Simulation summary

Formula  Space group  Method  Energy to give off solid Se by the RPA [eV per Se atom]
Rb₂TeSe₄  C2/m  the RPA on a reaction (on r2SCAN's orbitals)  0.11
GaAgSeS  Cc  the RPA on a reaction (on r2SCAN's orbitals)  0.76
defect chalcopyrite ZnGa2Se4  I-4  the RPA on a reaction (on r2SCAN's orbitals)  1.03
Rb₂TeSe₂  Cmc2₁  the RPA on a reaction (on r2SCAN's orbitals)  0.64